Calculated properties

amorphous indium gallium zinc oxide with an atomic ratio of In:Ga:Zn = 1:3:2, In atom (bonded to 4 O and 1 H; to 5 O without the defect; 1.95 Å from the defect) at an O vacancy holding one H (charge +1; as H on metal; the missing O was bonded to 2 In and 1 Ga; nearest metals In at 1.9 Å, In at 2.1 Å, Ga at 2.8 Å, Zn at 3.3 Å and Ga at 3.4 Å) / LAK on r2SCAN geometries (remark: such values missed their lab check, which had only other elements; a learned potential made the glass) / nuclear quadrupole interaction constant C_Q(¹¹⁵In): 297 MHz
otherwise H-covered Si(110), gain peak (mostly the Si-H stretch of SiH bonded to Ge and two Si) in the infrared difference spectrum (after less before, reacting groups only, field normal to the surface, 20 cm-1 line width) of the step GeH4(g) → GeH3* + H* (at two bonded surface atoms (bare Ge and bare Ge)), 1.3 nm² cell / r2SCAN+rVV10 (remark: not checked against measurements; the product may have lower forms) / IR intensity gained per cell (single-line equivalent at equal height): 8.6 km/mol
gaseous NbCp(CO)4, 10 Pa in 100 Pa N2 / unimolecular rate theory on PBE0-D3(BJ) (remark: the same calculation in ωB97M-V missed its lab check on main-group rates; the fastest channel needs a change of spin, so may be far slower; a ground state's spin is unsure) / log10(k_max / s⁻¹) for total one-step unimolecular decomposition at 100 °C, with k_max an upper bound: -9.1 / log10(k_max / s⁻¹) for total one-step unimolecular decomposition at 200 °C, with k_max an upper bound: -3.1 / log10(k_max / s⁻¹) for total one-step unimolecular decomposition at 300 °C, with k_max an upper bound: 0.7 / log10(k_max / s⁻¹) for total one-step unimolecular decomposition at 400 °C, with k_max an upper bound: 3.5 / lower bound on the temperature at which the total one-step unimolecular decomposition rate reaches 0.01 s⁻¹: 225 °C
Si-O bond breaking by HF(aq) in SiO2 modeled as a SiF3-OSiH3 cluster, 4 extra explicit H2O, [etchant] = 1 M, associative pathway / ωB97M-V/C-PCM//B3LYP-D4 (remark: this method missed its lab check) / Gibbs energy of activation at 25 °C taken as the largest increase from the reactants or any preceding minimum: 35.2 kJ mol⁻¹ / log10 of the Eyring rate constant per bond (s⁻¹) at 25 °C and 1 M etchant: 6.6
ordered Hf0.5Zr0.5O2 [No. 7], La substituting for Hf next to La substituting for Zr, polar orthorhombic phase, Hf and Zr in alternate (001) planes, charge -1, spin 1/2, about C1 symmetry, nucleus: O with 2 Hf at 2.14 to 2.21 Å, 1 O at 2.26 Å and 1 Zr at 2.26 Å, with the most spin / PBEsol on HSE06 geometries (remark: this charge is never the stable one; the defect's images may have set the spin's place) / ¹⁷O isotropic hyperfine coupling constant: -35.3 MHz / anisotropic ¹⁷O hyperfine coupling constant b (A∥ = a + 2b): -71.1 MHz / ¹⁷O quadrupole coupling constant: -6.25 MHz / site spin magnetisation (Voronoi-cell integration): 0.458 electrons
entrance-channel complex of the gas-phase WO(NH2)3Cl + NH3 → WO(NH2)4 + HCl protolysis, singlet spin state / ωB97M-V//ωB97X-D3(BJ) (remark: not checked against measurements) / H_rel (298 K, separated reactants as zero): -30.4 kJ mol⁻¹
polar orthorhombic Hf0.25Zr0.75O2 (space group 29) with cation-site Sc at 12.5% and compensating O vacancies on 3.12% of the O sublattice, σ = 0, single SQS configuration, Zr21Hf7Sc4O62 / DFT-PBEsol (remark: not checked against measurements) / one third of the trace of the optical dielectric tensor: 5.31
wurtzite AlN [P63mc], Be on Al's site next to interstitial H, charge 0, C3v symmetry / RPBE at r2SCAN's lattice / H-N bond distance at the defect site: 1.020 Å / d(H···N) from the defect H to the closest acceptor it faces: 2.424 Å / average Be–N bond length over 3 bonds to the defect Be: 1.714 Å